orthorhombic Ti₃SnO₈ [Immm] by HSE06 hybrid DFT → volume 11 Å³/atom